crystal; space group; theory; atomic volume [Å3/atom]
Rb1 Sc2 Te4 Tl1; P6̄m2; GAM; 35.6